* Ca5MnP4 (space group Cm): r2SCAN shifted to the HSE06 gap long-wavelength refractive index 2.78, ion-clamped dielectric constant 7.74, index of refraction at 589 nm 3.41, double refraction at long wavelengths 0.055, birefringence Δn at 589 nm 0.154, direct optical absorption onset E_onset at 1 μm⁻¹ 2.02 eV
* Na₃LiTcO₅ (space group P-1, No. 2): r2SCAN shifted to the HSE06 gap long-wavelength refractive index 2.16, ion-clamped dielectric constant 4.69, index of refraction at 589 nm 2.09, double refraction at long wavelengths 0.154, birefringence Δn at 589 nm 1.589, direct optical absorption onset E_onset at 1 μm⁻¹ 1.89 eV
* C16H18O8Zn (space group C2): r2SCAN+rVV10 shifted to the HSE06 gap long-wavelength refractive index 1.72, ion-clamped dielectric constant 2.97, index of refraction at 589 nm 1.76, double refraction at long wavelengths 0.154, birefringence Δn at 589 nm 0.168, ν_d 29
* C₂₂H₁₂F₈N₆NiO₂ (space group P-1, No. 2): r2SCAN+rVV10 shifted to the HSE06 gap long-wavelength refractive index 1.86, ion-clamped dielectric constant 3.45, index of refraction at 589 nm 1.95, double refraction at long wavelengths 0.548, birefringence Δn at 589 nm 0.691, ν_d 8.5
* BiInSe₂ (space group R3m, No. 160): r2SCAN shifted to the HSE06 gap + SOC long-wavelength refractive index 5.23, ion-clamped dielectric constant 27.3, index of refraction at 589 nm 3.91, double refraction at long wavelengths 0.371, birefringence Δn at 589 nm 0.227, direct optical absorption onset E_onset at 1 μm⁻¹ 0.29 eV
* CsCuS₃ (space group C2/c, No. 15): r2SCAN+rVV10 shifted to the HSE06 gap long-wavelength refractive index 2.44, ion-clamped dielectric constant 5.95, index of refraction at 589 nm 2.79, double refraction at long wavelengths 0.536, birefringence Δn at 589 nm 0.674, direct optical absorption onset E_onset at 1 μm⁻¹ 2.17 eV
* KGd(SO₄)₂·H₂O (space group P2₁/c, No. 14): r2SCAN shifted to the HSE06 gap long-wavelength refractive index 1.56, ion-clamped dielectric constant 2.43, index of refraction at 589 nm 1.57, double refraction at long wavelengths 0.019, birefringence Δn at 589 nm 0.020, ν_d 96; vs observed: refractive index 1.58 (single crystal, at 488 nm, middle principal value, 298 K)
* Li₃YI₆ (space group C2, No. 5): r2SCAN shifted to the HSE06 gap + SOC long-wavelength refractive index 2.03, ion-clamped dielectric constant 4.13, index of refraction at 589 nm 2.11, double refraction at long wavelengths 0.016, birefringence Δn at 589 nm 0.020, ν_d 19